Computed values

PdVTi₂ (space group Fm-3m)
functional: DFT (r2SCAN)
crystal density: 6.81 g cm⁻³
energy relative to competing phases: 89 meV/atom
cohesion energy: 4.80 eV atom⁻¹
density of states at the Fermi energy: 0.90 per eV per atom

GaNiHf (space group P-62m)
functional: DFT (r2SCAN)
crystal density: 11.20 g cm⁻³
energy relative to competing phases: -64 meV/atom
cohesion energy: 5.29 eV atom⁻¹
density of states at the Fermi energy: 0.25 per eV per atom

InPrTe₂ (space group R-3m)
functional: r²SCAN+rVV10
crystal density: 6.00 g cm⁻³
energy relative to competing phases: 50 meV/atom

Ba2IrO5 (space group Pnma)
functional: r²SCAN+rVV10
crystal density: 7.66 g cm⁻³
energy relative to competing phases: -22 meV/atom
cohesion energy: 5.42 eV atom⁻¹